Computed values

formula & symmetry & system & theory & result & measured \\
\hline
Zn3S2Se & P-4m2, #115 & - & PBEsol0 & calculated smallest direct gap 3.393 eV & - \\
C6H5BrN2 & P-1, #2 & - & r2SCAN+D3(BJ) & calculated smallest direct gap 2.190 eV & - \\
Al2SSe2 & I4_1md, #109 & under an applied pressure of 4 GPa & HSE06 & calculated smallest direct gap 3.235 eV; hole mass (harmonic mean over directions) 0.438 m_e & - \\
Sc2Y2GaN5 & R-3m, #166 & - & r²SCAN & calculated smallest direct gap 1.496 eV & - \\
CuAgP2N4 & I-4, #82 & - & HSE06 & calculated smallest direct gap 4.026 eV & - \\
MgBe3Se4 & P-43m & -1.5% biaxial strain in the (001) plane & TASK & calculated smallest direct gap 4.031 eV & - \\
Bi2S2Te & R3m, #160 & - & DD-r2SCANH & calculated smallest direct gap 0.917 eV & - \\
Bi4O3Te3 & R3m & - & rev-vdW-DF2 & calculated smallest direct gap 0.628 eV & - \\
dicalcium stannate & Pbam, #55 & (100) in-plane biaxial strain of +2% & PBEsol+D3(BJ) & calculated smallest direct gap 2.656 eV & unstrained Ca2SnO4 (Pbam): band gap 5.05 eV \\
K2CdSiSe4 & I-42m, #121 & - & PBE0 & calculated smallest direct gap 3.079 eV & - \\
germanium(II) fluoride & P4/nmm, #129 & - & r²SCAN & calculated smallest direct gap 4.010 eV & - \\
ZrTeSe4 & C2/m & +1.5% biaxial strain in the (100) plane & HSE06+D3 & calculated smallest direct gap 0.999 eV; hole mass (harmonic mean over directions) 0.206 m_e; energy relative to the unstrained cell 4.345 meV/atom; mean in-plane stress, positive in tension 1.713 GPa & - \\